Computed values

With r²SCAN+U, we obtain for CuZnAsO₄ in R3, no. 146 a theoretical band gap of 0.84 eV.